First-principles data

With r2SCAN+rVV10//rev-vdW-DF2, we obtain for the reaction Mo(CH2CHCH2)Cp(CO)* → Mo(CH2CHCH2)(CO)* + (Cp)* on Mo(110) (remark: the same calculation in rev-vdW-DF2 missed its lab check; DFT didn't follow the whole path) an activation barrier from the adsorbed reactant of 1.13 eV.